We ran DFT (r2SCAN) on tetragonal Ba$_2$Lu$_2$O$_5$ (#123) (-3% (001) biaxial strain) and found that its lattice strain Δd/d$_0$ of the (001) planes is 3.106 %.

We ran DFT (r2SCAN) on tetragonal TiRh$_2$Ge$_2$ (#139) (+1% (001) biaxial strain) and found that its lattice strain Δd/d$_0$ of the (001) planes is -0.843 %.

When YScV2O8 (I-4) (+0.75% biaxial strain in the (001) plane) is calculated with DFT (r2SCAN), the lattice strain Δd/d$_0$ of the (001) planes is -0.707 %.

When tetragonal Bi$_2$OS$_2$ (#129) (+3% (001) biaxial strain) is calculated with HSE06+D3, the lattice strain Δd/d$_0$ of the (001) planes is -2.284 %.

We ran DFT (r2SCAN) on YFe2Ga2C (P4/mmm) (-1.5% biaxial strain in the (001) plane) and found that its lattice strain Δd/d$_0$ of the (001) planes is 1.093 %.

We ran DFT (r2SCAN) on SrSeO4 (I41/a) (-2.25% biaxial strain in the (001) plane) and found that its lattice strain Δd/d$_0$ of the (001) planes is 2.115 %.

We ran DFT (r2SCAN) on kesterite Ag$_2$ZnSnTe$_4$ (+1.5% (001) biaxial strain) and found that its lattice strain Δd/d$_0$ of the (001) planes is -2.047 %.

We ran DFT (r2SCAN) on tetragonal LuZrTi$_2$P$_2$ (#107) (-1.5% (001) biaxial strain) and found that its lattice strain Δd/d$_0$ of the (001) planes is 0.842 %.

When Mg2ScSn (P4/mmm) (-1.2% biaxial strain in the (001) plane) is calculated with DFT (r2SCAN), the lattice strain Δd/d$_0$ of the (001) planes is 0.610 %.

When tetragonal Ga$_2$BAs$_3$ (#119) (-1.5% (001) biaxial strain) is calculated with DFT (r2SCAN), the lattice strain Δd/d$_0$ of the (001) planes is 1.049 %.

We ran DFT (r2SCAN) on tetragonal Mg$_2$PbSiSb$_4$ (#82) (+1.6% (001) biaxial strain) and found that its lattice strain Δd/d$_0$ of the (001) planes is -1.994 %.

When tetragonal MgZn$_4$Se$_5$ (#119) (-1.5% (001) biaxial strain) is calculated with DFT (r2SCAN), the lattice strain Δd/d$_0$ of the (001) planes is 1.754 %.

When tetragonal Hf$_3$ZrSn$_2$ (#115) (-1.5% (001) biaxial strain) is calculated with DFT (r2SCAN), the lattice strain Δd/d$_0$ of the (001) planes is 1.191 %.

When tetragonal Al$_2$BAs$_3$ (#119) (+1.5% (001) biaxial strain) is calculated with DFT (r2SCAN), the lattice strain Δd/d$_0$ of the (001) planes is -1.095 %.

We ran DFT (r2SCAN) on tetragonal MgCd$_2$HgS$_4$ (#121) (-0.5% (001) biaxial strain) and found that its lattice strain Δd/d$_0$ of the (001) planes is 0.725 %.

When RbCsMgBrCl3 (I4mm) (+2% biaxial strain in the (001) plane) is calculated with hybrid DFT (HSE06), the lattice strain Δd/d$_0$ of the (001) planes is -1.414 %.

When Fe2PtPd (P4/mmm) (+1.6% biaxial strain in the (001) plane) is calculated with DFT (r2SCAN), the lattice strain Δd/d$_0$ of the (001) planes is -1.599 %.

When tetragonal TiGeO$_4$ (#119) (-2.4% (001) biaxial strain) is calculated with DFT-PBEsol, the lattice strain Δd/d$_0$ of the (001) planes is 2.986 %.

When NaHS (I4/m) (-2.4% biaxial strain in the (001) plane) is calculated with DFT (r2SCAN), the lattice strain Δd/d$_0$ of the (001) planes is 0.261 %.

We ran DFT (r2SCAN) on CaZnGa2Al (I-4m2) (+3% biaxial strain in the (001) plane) and found that its lattice strain Δd/d$_0$ of the (001) planes is -1.305 %.

We ran DFT (r2SCAN) on tetragonal Sc$_2$Te (#139) (-3% (001) biaxial strain) and found that its lattice strain Δd/d$_0$ of the (001) planes is 2.239 %.

We ran DFT (r2SCAN) on tetragonal Nb$_2$Pt (#140) (+0.8% (001) biaxial strain) and found that its lattice strain Δd/d$_0$ of the (001) planes is -0.462 %.

When monoclinic CaPtAs$_2$O$_8$ (#12) (-1% (001) biaxial strain) is calculated with DFT (r2SCAN), the lattice strain Δd/d$_0$ of the (001) planes is 0.956 %.

When tetragonal Au$_2$In$_2$BiSb (#115) (+2% (001) biaxial strain) is calculated with DFT (r2SCAN), the lattice strain Δd/d$_0$ of the (001) planes is -2.266 %.